Compound & Symmetry & Case & Functional & Result \\
\hline
Sn$_{2}$Si$_{3}$C$_{2}$Ge$_{3}$ & C2, #5 & - & B3LYP & calculated widest gap near the Fermi level 1.119 eV; calculated gap between filled and empty levels 1.119 eV \\
NaCuC2 & P4/mmm & (110) surface, 7.9 Å film & HISS & calculated smallest direct gap 2.936 eV \\
InGa2Al2N5 & Imm2 & neutral Ga vacancy, 30-atom cell & DFT-HSE06 & calculated widest gap near the Fermi level 0.959 eV; calculated gap between filled and empty levels 0.959 eV; net spin moment of the cell 3 μB; largest spin moment on one atom 0.614 μB \\
gersdorffite (NiAsS) & P2$_{1}$3, #198 & - & PBEsol+DMFT & largest lasting moment of a d shell in the paramagnet 0.132 μB; largest instantaneous moment of a d shell 1.055 μB \\